First-principles data

When CN adsorbed on the Co/Si termination of CoSi(100) is calculated with optB88-vdW//rev-vdW-DF2 (remark: the same calculation in rev-vdW-DF2 missed its lab check), the formation energy (against CH4(g), NH3(g) and H2(g)) is 2.19 eV. We ran r2SCAN+rVV10//rev-vdW-DF2 on OH on the methylcyclopentadienyl-modified Ir(111) slab (initial MeCp surface density 1.9 per nm²) (in-plane cell area 1.61 nm²) (remark: the same calculation in rev-vdW-DF2 missed its lab check on clean surfaces) and found that its formation energy (against H2O(g) and H2(g)) is 0.03 eV. When substitutional N on the O site in amorphous In-Zn-O (In:Zn = 5:1) (parent site O, CN = 3: Zn 1.93 Å, In 2.10 Å, In 2.14 Å, Fermi level: CBM, references: ½N2, ½O2) is calculated with HISS (remark: a learned potential made the glass; not checked against measurements, and a related check on crystals missed; a single hole may be bound too weakly; one site in one model), the formation energy (charge 0) is 4.58 eV. We ran optB88-vdW//rev-vdW-DF2 on C atom adsorbed on Rh(111) at a CHC precoverage of 4.0 nm⁻² (in-plane cell area 1.01 nm²) (remark: the same calculation in rev-vdW-DF2 missed its lab check on clean surfaces; the surface itself rearranges; the layer rearranges into a lower form than its reference) and found that its formation energy (against CH4(g) and H2(g)) is 1.79 eV and its change in adsorption energy from the clean surface (positive if weaker) is 0.33 eV. When CH2C(O)CHC(C)O/Co(0001) is calculated with r2SCAN+rVV10//rev-vdW-DF2 (remark: the same calculation in rev-vdW-DF2 missed its lab check; its magnetic state may differ from rev-vdW-DF2's), the formation energy (against CH4(g), H2O(g) and H2(g)) is 6.97 eV. We ran r2SCAN+rVV10//rev-vdW-DF2 on CH3C(CH2)N_ad on N-term. ε-TaN(10-11) (remark: the same calculation in rev-vdW-DF2 missed its lab check) and found that its formation energy (against CH4(g), NH3(g) and H2(g)) is 0.65 eV. When a Ge vacancy near the interface of SiO2 on relaxed Si0.75Ge0.25(001) (7.9 Å into the Si0.75Ge0.25 from interface 1, at a site bonded to 1 Ge + 3 Si, Fermi level at the VBM of Si0.75Ge0.25, against Ge) is calculated with HISS (remark: one site in one model; not converged with the cell's size; not checked against measurements), the formation energy (charge -2) is 6.27 eV. We ran HSE06 (relaxed in HSE06) on nitrogen substituting for oxygen in amorphous InGaZnO4 with a low density of 5.24 g/cm³ (for E_F at the conduction band minimum and ½N2 and ½O2 reservoirs, at the oxygen site formerly bound to gallium at 1.86 and 1.90 Å and zinc at 2.03 and 2.27 Å) (remark: a learned potential made the glass; not checked against measurements, and a related check on crystals missed; one site in one model; includes a lasting rearrangement of the glass) and found that its formation energy (charge +1) is 6.25 eV. We ran HSE06 (relaxed in HSE06) on Cl on O's site in amorphous In-Ga oxide (In:Ga = 1:2) (at an O site originally bonded to Ga at 1.94 Å, Ga at 1.97 Å, In at 2.19 Å, Fermi level at the conduction band minimum, against ½Cl2 and ½O2) (remark: a learned potential made the glass; not checked against measurements; one site in one model) and found that its formation energy (charge +1) is 1.37 eV. When one excess H2O in molecular or dissociated (2 OH) form in a-InGaZnO (In/Ga/Zn = 1/3/2) (mean over sites beside voids, Fermi level at the conduction band minimum, against water vapour) is calculated with HSE06 (relaxed in HSE06) (remark: a learned potential made the glass; not checked against measurements, and a related check on crystals missed; without dispersion), the formation energy (charge 0, as two hydroxyls) is -0.77 eV and the formation energy (charge 0, as a whole molecule) is -0.28 eV. When CH3C(CH3)CH3 adsorbed on Hf/N-terminated HfN(100) is calculated with optB88-vdW//rev-vdW-DF2 (remark: the same calculation in rev-vdW-DF2 missed its lab check; the program warned about an electronic state), the formation energy (against CH4(g) and H2(g)) is 1.54 eV. We ran HSE06 on interstitial H near the interfaces of Hf0.5Zr0.5O2 over SiO2 on Si(001) (2.8 Å into the amorphous SiO2 from interface 3, the second interface of SiO2 with Hf0.5Zr0.5O2, bonded to 1 O at charge +1, bonded to 1 Si at charge -1, Fermi level at the VBM of Si, against H2 molecules) (remark: one site in one model; includes a wider rearrangement of the stack; not checked against measurements) and found that its formation energy (charge -1) is 1.26 eV.